First-principles data

1. SrGaAlSe4 (P4/nbm, tetragonal): DFT (r2SCAN) compression modulus 33 GPa
2. RbTbSe4 (P4/nbm), neutral Tb vacancy: DFT (r2SCAN) (remark: 4f moments left out) total magnetic moment change ΔM upon vacancy formation 0.00 μB
3. β-AgAlO2: hybrid DFT (HSE06) theoretical electronic band gap 2.4 eV; vs experimental value: band gap = 2.95 eV (orthorhombic β)
4. Sc2GeN (P63/mmc): DFT-PBEsol net magnetization 0.0 Bohr magnetons per atom
5. In2SnTe4 (I-4): hybrid DFT (HSE06) valence band complexity factor N_v*K* from HSE06 6.5, smallest principal hole effective mass (HSE06) 0.37 m₀, HSE06-calculated hole mass m_h along the highest-mass direction 4.23 m₀, smallest HSE06-calculated vertical energy distance from the hole band to the next band near the VB edge 0.52 eV, assured hole Fermi surface complexity factor (HSE06) 6.5, assured valence-band density of states effective mass at the HSE06 level 1.83 m₀
6. AgGaTeS (Cc, monoclinic), neutral Ag vacancy: r2SCAN+rVV10 total magnetic moment change ΔM upon vacancy formation 0.00 μB
7. BaSr3O4 (Pm-3m, cubic): hybrid DFT (HSE06) theoretical electronic band gap 3.9 eV
8. BiZn16Al15O16N16 (Cm, monoclinic): r2SCANh theoretical electronic band gap 2.9 eV
9. Ti2Cr3Si (P63/mmc, hexagonal): DFT (r2SCAN) mean atomic volume 13 Å³/atom
10. Mn2Co21B6 (100) surface (Fm-3m, cubic): DFT (r2SCAN) WF 4.3 eV
11. Zr4Zn2N (Fd-3m, cubic): DFT (r2SCAN) D_calc 7.03 g/cm3, E_hull (compound itself excluded from the hull) 28 meV/atom, crystal binding energy relative to isolated atoms 5.14 eV/atom, total DOS at the Fermi energy 0.73 per eV per atom
12. Bi3AsTe6 (R3m, rhombohedral): HSE06+D3 mean atomic volume 31 Å³/atom
13. Hg2CdS3 (Cc, monoclinic): hybrid DFT (HSE06) theoretical minimum direct band gap 0.95 eV
14. C6H4B2N2SeCl6 (C2/c, monoclinic): r2SCAN+rVV10 compression modulus 13 GPa
15. Cu5Au3 (221) surface (Cmmm, orthorhombic): RPBE surface energy per unit area 0.8 J/m²
16. rock-salt SnAs (Fm-3m), (110) surface: r2SCAN+rVV10 WF 4.6 eV